Calculated properties

According to DFT-PBEsol, ScHfZr₃ (#8) (biaxially strained by +0.8% in the (001) plane) (remark: without LO-TO splitting) has a top zone-centre optical mode of 197 cm⁻¹. At the DFT-PBEsol level, Pb₂HgSn₃Se₆ (#12) (uniaxial [010] strain of -1%) (remark: without LO-TO splitting) shows a top zone-centre optical mode of 151 cm⁻¹.